Simulation summary

Within HSE06 hybrid DFT, orthorhombic perovskite caesium calcium iodide is found to have a calculated band gap of 4.7 eV.
In the lab, Ga2S3 (Cc) shows a band gap of 2.8 eV and a density of 3.7 g/cm³. Ga<sub>2</sub>S<sub>3</sub> (digallium trisulfide) (space group R-3c, no. 167) was studied in HSE06 hybrid DFT, where its calculated least direct gap equals 1.79 eV, its density equals 4.33 g/cm³ and its energy above competing phases equals 190 meV/atom.